Sr₂TlKCl₆ (No. 146); r2SCAN+rVV10; conduction-band effective mass parallel to the ab plane: 1.3 mₑ; effective mass of electrons along the crystallographic c axis: 0.68 mₑ